Crystal & Symmetry & System & Method & Nearest-neighbour distance d_NN of Sr (neighbour: N), charge -1 [Å] & Δr(Sr) from the lattice site, q = -1 [Å] \\
\hline
monoclinic Al7BN8 & Cm, monoclinic & Sr on the B site (SrB), ordered alloy & DD-RSH-CAM & 2.35 & 0.13 \\